Computed values

PBEsol predicts that substitutional manganese on the cobalt site (site 2 of 9) in Co9IrRu4 [P3m1] (dopant: Mn, 2.78%) has a near-Fermi-level density of states (DOS, window half-width ≈ 0.4 eV) of 1.156 states/eV per atom, a spin polarization near the Fermi level of -12.67 % and a largest atomic spin magnetic moment of 2.205 μB.
HSE06 gives a neutral La vacancy in LaTiSb2 [P4/nmm] (32-atom cell) a near-Fermi-level density of states (DOS, window half-width ≈ 0.4 eV) of 0.524 states/eV per atom.
r2SCAN gives a neutral platinum-on-niobium antisite defect in Mn3Nb2Pt [R-3m] (calculated in a cell of 24 atoms) a near-Fermi-level density of states (DOS, window half-width ≈ 0.4 eV) of 0.964 states/eV per atom.
GFN1-xTB (tight binding) predicts that Al substituting for Nb in 2H-NbSe2 [P63/mmc] (1 in 8) (remark: doubtful: it relaxed to a cell whose proportions differ from the given one's by over 8%) has a near-Fermi-level density of states (DOS, window half-width ≈ 0.4 eV) of 1.019 states/eV per atom.
r2SCAN predicts that Sb substituting for Sn (next to 2 Ge and 2 Sn) in Sn2Ge3 [C2] (1 in 12) has a near-Fermi-level density of states (DOS, window half-width ≈ 0.4 eV) of 0.177 states/eV per atom.
PBEsol predicts that substitutional magnesium on the zinc site (5-fold site) in Ca3Cu3Zn8 [C2/m] (site fraction 1/16) has a near-Fermi-level density of states (DOS, window half-width ≈ 0.4 eV) of 0.431 states/eV per atom.
BLYP predicts that substitutional aluminum on the tin site (site 2 of 4) in Au6CuInSn8 [P-3m1] (site fraction 1/24) (remark: doubtful) has a near-Fermi-level density of states (DOS, window half-width ≈ 0.4 eV) of 0.353 states/eV per atom.
optPBE-vdW predicts that Fe substituting for Cr in Ta3Nb2CrC6 [P3m1] (1 in 4) has a near-Fermi-level density of states (DOS, window half-width ≈ 0.4 eV) of 0.385 states/eV per atom, a spin polarization near the Fermi level of 5.65 %, a net μ_spin per cell of 6.982 μB and a largest atomic spin magnetic moment of 2.025 μB.
LDA gives substitutional silicon on the gallium site in CaGa2Mg5 [Immm] (site fraction 1/6) a near-Fermi-level density of states (DOS, window half-width ≈ 0.4 eV) of 0.372 states/eV per atom.
rVV10 predicts that substitutional chlorine on the selenium site in Se2Te4Zr3 [P-3m1] (site fraction 1/8) has a near-Fermi-level density of states (DOS, window half-width ≈ 0.4 eV) of 0.401 states/eV per atom.
r2SCAN+rVV10 gives A15 Nb3Sn [Pm-3n] a near-Fermi-level density of states (DOS, window half-width ≈ 0.4 eV) of 1.116 states/eV per atom.
OFR2 predicts that the neutral rhodium vacancy (site 3 of 3) in CuRh4Sb3Sr2 [P-4m2] (calculated in a cell of 30 atoms) has a near-Fermi-level density of states (DOS, window half-width ≈ 0.4 eV) of 0.637 states/eV per atom.
optB86b-vdW predicts that Ba2Nb3O12Ta5 [Fmmm] has a near-Fermi-level density of states (DOS, window half-width ≈ 0.4 eV) of 0.229 states/eV per atom.
HSE06 gives substitutional lithium on the zinc site in NbPd5Zn [P4/mmm] (site fraction 1/4) a near-Fermi-level density of states (DOS, window half-width ≈ 0.4 eV) of 0.207 states/eV per atom.
HSE06 predicts that Rh6SbSn [Fm-3m] has a near-Fermi-level density of states (DOS, window half-width ≈ 0.4 eV) of 0.532 states/eV per atom.
r2SCAN predicts that Cr substituting for Ti in Heusler TiCo2Al [Fm-3m] (1 in 8) has a near-Fermi-level density of states (DOS, window half-width ≈ 0.4 eV) of 0.362 states/eV per atom, a spin polarization near the Fermi level of 81.37 %, a net μ_spin per cell of 10 μB and a largest atomic spin magnetic moment of 2.308 μB.
r2SCAN predicts that a neutral arsenic-on-selenium antisite defect in AsS2SeSn4 [P2/m] (calculated in a cell of 32 atoms) has a near-Fermi-level density of states (DOS, window half-width ≈ 0.4 eV) of 0.339 states/eV per atom.
r2SCAN predicts that substitutional bismuth on the germanium site (4-fold site) in GaGe3Pd4Y2 [C222] (site fraction 1/9) has a near-Fermi-level density of states (DOS, window half-width ≈ 0.4 eV) of 0.481 states/eV per atom.
OFR2 predicts that substitutional aluminum on the nickel site in CoHfNiSi3 [R3m] (site fraction 1/4) has a near-Fermi-level density of states (DOS, window half-width ≈ 0.4 eV) of 0.412 states/eV per atom.
HISS predicts that In3Te4 [R-3m] has a near-Fermi-level density of states (DOS, window half-width ≈ 0.4 eV) of 0.185 states/eV per atom.
HSE06 predicts that substitutional cadmium on the bismuth site in Bi2PdSn6 [P31m] (site fraction 1/6) has a near-Fermi-level density of states (DOS, window half-width ≈ 0.4 eV) of 0.373 states/eV per atom.
rVV10 predicts that substitutional nitrogen on the sulfur site in 1T-NbS2 (site fraction 1/18) has a near-Fermi-level density of states (DOS, window half-width ≈ 0.4 eV) of 0.486 states/eV per atom.
LDA gives V3S4 [P63/m] a near-Fermi-level density of states (DOS, window half-width ≈ 0.4 eV) of 0.595 states/eV per atom.
GAM predicts that substitutional silver on the magnesium site (next to 1 Bi, 1 In and 10 Mg) in BiInMg14 [P-6m2] (site fraction 1/42) (remark: doubtful) has a near-Fermi-level density of states (DOS, window half-width ≈ 0.4 eV) of 0.442 states/eV per atom.
PBEsol predicts that Co6Fe3NiPd5 [Cm] has a near-Fermi-level density of states (DOS, window half-width ≈ 0.4 eV) of 1.151 states/eV per atom, a spin polarization near the Fermi level of -63.52 %, a largest atomic spin magnetic moment of 2.707 μB and a mixing energy relative to FeCo2Ni2 and FeCo2Pd2 in the R3m structure of 11.11 meV/atom.
r2SCAN+SOC predicts that Si5Sn [Cmc2_1] has a near-Fermi-level density of states (DOS, window half-width ≈ 0.4 eV) of 0.046 states/eV per atom.
MS-B86bl gives Cd substituting for Al (10-fold site) in PdAl2 [Pnma] (1 in 16) a near-Fermi-level density of states (DOS, window half-width ≈ 0.4 eV) of 0.175 states/eV per atom.
r2SCAN predicts that ordered Hf1.5Zr1.5In4 [Amm2] has a near-Fermi-level density of states (DOS, window half-width ≈ 0.4 eV) of 0.599 states/eV per atom and a mixing energy relative to Hf3In4 and Zr3In4 in the P4/mbm structure of -10.40 meV/atom.
WC gives hP12-B2W a near-Fermi-level density of states (DOS, window half-width ≈ 0.4 eV) of 0.266 states/eV per atom.
HSE06 predicts that CoRuTa [P6_3/mmc] has a near-Fermi-level density of states (DOS, window half-width ≈ 0.4 eV) of 0.384 states/eV per atom.
r2SCAN predicts that CoCrP [Pnma] has a near-Fermi-level density of states (DOS, window half-width ≈ 0.4 eV) of 0.843 states/eV per atom, a spin polarization near the Fermi level of 43.40 % and a largest atomic spin magnetic moment of 2.288 μB.
r2SCAN gives substitutional nitrogen on the carbon site (site 5 of 6) in C6MoSi2Ta3 [P3m1] (site fraction 1/24) a near-Fermi-level density of states (DOS, window half-width ≈ 0.4 eV) of 0.370 states/eV per atom.